Compound; Symmetry; System; Method; Result
Ru₂Co₃; Immm; -; DFT-HSE06; "electronic density of states near the Fermi level (within about 0.2 eV) 0.534 states/eV per atom; spin polarization near the Fermi level -26.45 %; largest local spin magnetic moment μ_spin 2.091 Bohr magnetons"
Hf₂VS₄Se₂; C2/m; nanosheet, thickness 1 layer; r2SCAN+rVV10; "electronic density of states near the Fermi level (within about 0.2 eV) 0.183 states/eV per atom; spin polarization near the Fermi level 83.20 %; largest local spin magnetic moment μ_spin 1.153 Bohr magnetons"
Ta₂CN (110); Cmc2₁; 8.2 Å thick; DFT-PBEsol; electronic density of states near the Fermi level (within about 0.2 eV) 0.493 states/eV per atom
Ir₂CoZn (100); I-4m2; 5.5 Å thick; DFT-HSE06; "electronic density of states near the Fermi level (within about 0.2 eV) 0.369 states/eV per atom; spin polarization near the Fermi level -39.62 %; largest local spin magnetic moment μ_spin 2.268 Bohr magnetons"
TaSnSe₄; C2/m; nanosheet, 2 layers thick; rVV10; electronic density of states near the Fermi level (within about 0.2 eV) 0.428 states/eV per atom
Ti3Ru; Immm; (010) surface, 8.9 Å film; DFT-PBEsol; electronic density of states near the Fermi level (within about 0.2 eV) 1.197 states/eV per atom
PdAu₂; R-3m; -; MS-PBEl; electronic density of states near the Fermi level (within about 0.2 eV) 0.448 states/eV per atom
V3W5; P4/mmm; (110) surface, 6.5 Å film; r2SCAN+SOC; electronic density of states near the Fermi level (within about 0.2 eV) 1.030 states/eV per atom